Calculated properties

Formula; Symmetry; Method; Result
TaRuS4; Amm2; r²SCAN+rVV10; "mean Bader atomic volume of ruthenium 13.7 Å^3; mean Bader atomic volume of tantalum 11.8 Å^3; mean Bader atomic volume of sulfur 21.5 Å^3"
Zn3MnF8; Cm; r²SCAN+U; "per-atom electron population of the occupied Zn(3d) states 10; band center ε_3d − E_VBM of occupied Zn states -4.32 eV; per-atom electron population of the occupied Mn(3d) states 5.1; band center ε_3d − E_VBM of occupied Mn states -1.45 eV; per-atom electron population of the occupied F(2p) states 5.8; band center ε_2p − E_VBM of occupied F states -4.08 eV"
CoPtGe2; P2_1/m; r2SCAN; mean imaginary dielectric constant ε₂ due to interband transitions at wavelengths of 800 to 2500 nm 19
Nb4NiC2; Cmcm; r2SCAN; "mean Bader atomic volume of niobium 13.5 Å^3; mean Bader atomic volume of nickel 16.9 Å^3; mean Bader atomic volume of carbon 11.6 Å^3"
Na3Sr3AlSb4; P63mc; r²SCAN+rVV10; "mean Bader atomic volume of sodium 11.7 Å^3; mean Bader atomic volume of strontium 21.6 Å^3; mean Bader atomic volume of aluminum 10.4 Å^3; mean Bader atomic volume of antimony 60.3 Å^3"
CaLa2InO; P4/mmm; r²SCAN+rVV10; ρλ along the worst axis 34.6 ×10⁻¹⁶ Ω m²
NbZnGa; Amm2; r2SCAN; ρλ along the worst axis 35.0 ×10⁻¹⁶ Ω m²
KTl2Pa3S8; R3m; r²SCAN+rVV10; formation energy per atom -1.48 eV atom⁻¹
GeIrSe; P21; r2SCAN; "modulus of rigidity (G) 92.8 GPa; E-modulus 230 GPa; lateral contraction ratio ν 0.24; D_calc 10.5 g/cc; incompressibility K 147 GPa; elastic anisotropy (universal index) 0.33"
primitive tetragonal ErRh4B4; -; r2SCAN; "optical dielectric constant (real part, 633 nm) -0.55; ε″(633 nm) 20"
Hf2ZrIr; Cmcm; r2SCAN; ρλ along the worst axis 23.0 ×10⁻¹⁶ Ω m²
Sc4Pd3Sn; R-3m; r2SCAN; "bare plasma frequency ωpl 4.21 eV; root mean square (RMS) electron velocity on the Fermi surface 4.47 ×10⁵ m/s; bulk resistivity × electron mean free path 12.9 ×10⁻¹⁶ Ω m²; smallest principal plasma frequency 3.68 eV; largest principal plasma frequency 4.46 eV; resistivity–mean free path product along the best axis 11.6 ×10⁻¹⁶ Ω m²"
ScMoMn; Imma; r2SCAN; "mean Bader charge on scandium atoms 1.46 e; mean Bader charge on molybdenum atoms -0.97 e; mean Bader charge on manganese atoms -0.50 e"
Ba2MnPuS5; Cmc2_1; r²SCAN+rVV10; "abs(m_spin) on Mn (SOC) 3.98 μ_B; abs(m_spin) on Pu (SOC) 3.81 μ_B"
Sc2Zn3Si; Fmmm; r2SCAN; net magnetic moment μ 0.07 μB per atom
La8CoIn2; C2/m; r2SCAN; "per-atom electron population of the occupied In(5s) states 1.1; occupied In 5s band centre relative to EF -5.31 eV; per-atom electron population of the occupied In(5p) states 2.1; occupied In 5p band centre relative to EF -1.31 eV"
CeNiBr6; P-31m; r²SCAN+U+rVV10; spacing between the uppermost valence band and the next one of like spin 0.02 eV
Tl2Ni3F8; C2/m; r²SCAN+U; "distance to the convex hull 33 meV/atom; D_calc 5.89 g/cc; energy of formation including the spin-orbit interaction -2.144 eV atom⁻¹"
TaW8Mo3; C2/m; r2SCAN; "elastic constant C11 521 GPa; elastic constant C12 185 GPa; elastic constant C13 186 GPa; elastic constant C22 482 GPa; elastic constant C23 225 GPa; elastic constant C33 482 GPa"
Mg3CdTe4; P-4m2; r²SCAN+rVV10 shifted to the HSE06 gap; "ordinary refractive index at 589 nm 2.54; refractive index along the c axis at 589 nm 2.53"
Sr2Pt3AuGa4; P-4m2; r2SCAN; "spectral width of the hyperbolic regime 0.00 eV; mean imaginary dielectric constant ε₂ due to interband transitions at wavelengths of 800 to 2500 nm 44"
Mg2Pt2Zn; Immm; r2SCAN; "electric field gradient Vzz at Mg -1.40 ×10²¹ V/m²; quadrupole asymmetry parameter for magnesium 0.51; magnitude of CQ(Mg) 6.71 MHz; max. NQR freq. (Mg) 1.93 MHz; electric field gradient Vzz at Zn 11.5 ×10²¹ V/m²; quadrupole asymmetry parameter for zinc 0.76"
LaCeSe2F2; P4mm; r²SCAN shifted to the HSE06 gap; "ordinary refractive index at 589 nm 2.56; refractive index along the c axis at 589 nm 2.31"
C14H10BrNS; P-1; r²SCAN+rVV10; "elastic constant C45 1.6 GPa; elastic constant C46 3.3 GPa; elastic constant C56 1.6 GPa"